r2SCAN+rVV10 gives the band of the torsion of CH3 bonded to C (mixed with the Hf-N stretch of N bonded to two C and Hf; one mode per cell) at the reacting site before the step (O)2Hf(NEtMe)2* + H2O → (O)2Hf(NEtMe)(OH)* + HNEtMe (earlier: Hf(NEtMe)4 binds at O-H and loses NEtMe as HNEtMe, then the grafted group loses NEtMe as HNEtMe to another O-H) on amorphous SiO2 with a surface OH density of 4.1 nm⁻² (cell covering 1.5 square nanometres) (remark: not checked against measurements; one small patch, and a learned potential made the glass; less sure, as it couples to atoms that were held) an out-of-plane IR intensity per cell of 0.1 km/mol.
optB88-vdW on rev-vdW-DF2 geometries gives an ordered monolayer of the carboxylic acid C12H22O2 (R-COOH → RCOO* + ½ H2, R = undec-10-enyl) on bare W(110) substrate (surface density 3.54 molecules per nm², 1 in each cell) (remark: this kind of calculation missed its lab check; such changes were mostly too negative; noisy by about 0.05 eV; a carboxylate has bent over, and binds through its carbon too) a coating-induced work function change of -0.83 eV.